Calculated properties

Compound; Symmetry; System; Method; Result
Ga2InP3; Cmc21; -; DFT-r2SCAN; calculated smallest direct gap 1.549 eV
CaTl2SnSe4; I-42m; -; DFT-HSE06; "calculated smallest direct gap 1.407 eV; hole mass (harmonic mean over directions) 0.434 m_e"
ordered Sn0.25Ge0.75Se0.75Te0.25; Pm; -1.6% (001) biaxial strain; MS1; calculated smallest direct gap 0.625 eV
titanium orthosilicate; I41/a; -; DFT-HSE06; calculated smallest direct gap 4.223 eV
AlAs2Ga2P; I-4m2; under uniaxial strain of +2% in the [100] direction; TPSSh; calculated smallest direct gap 1.897 eV
Y2O2Se; P-3m1; +2.4% biaxial strain in the (0001) plane; DD-RSH-CAM; calculated smallest direct gap 4.008 eV
Ba2HgO2Br2; C2/m; +2.4% uniaxial strain along [001], other dimensions held; DFT-r2SCAN; calculated smallest direct gap 4.239 eV
ordered Sc0.5Al0.5N; R3m; -; DFT (LDA); calculated smallest direct gap 3.126 eV
Bi2S2Te; C2/m; under uniaxial strain of +1.5% in the [100] direction; HSE06+D3(BJ); "calculated smallest direct gap 1.704 eV; energy relative to the unstrained cell 1.212 meV/atom; uniaxial stress, positive in tension 0.951 GPa"
Au2MgSnTe4; I-4; -; DFT-HSE06; calculated smallest direct gap 0.243 eV
ordered AuBr0.5I0.5; P-421m; under uniaxial strain of -1% in the [110] direction; rVV10; calculated smallest direct gap 1.253 eV
ordered In0.4Ga0.6P0.8As0.2; R3m; -; DFT-HSE06; "calculated smallest direct gap 1.035 eV; hole mass (harmonic mean over directions) 0.240 m_e"